First-principles data

[r²SCAN] CrIr₃ (space group P6₃/mmc): ε″ (interband, 0.5 eV) = 55, ε″ (interband, 0.75 eV) = 39, ε″ (interband, 1 eV) = 29, ε″ (interband, 1.25 eV) = 27, ε″ (interband, 1.5 eV) = 29, ε″ (interband, 2 eV) = 43
[r²SCAN] ScRuRhSb (space group F-43m): ε″ (interband, 3 eV) = 20, ε″ (interband, 5 eV) = 13